DFT results

With PBEsol, we obtain for SnGeC [F222] (remark: doubtful: the cell and its end members may not have kept one structure) an energy of mixing from Ge2C and Sn2C in the I-4m2 structure of 75.58 meV/atom. With PET-MAD-S 1.6 (machine-learned potential), we obtain for ordered Sn0.25Ge1.75C [C2] (remark: doubtful: the cell and its end members may not have kept one structure) an energy of mixing from Ge2C and Sn2C in the I-4m2 structure of 20.14 meV/atom.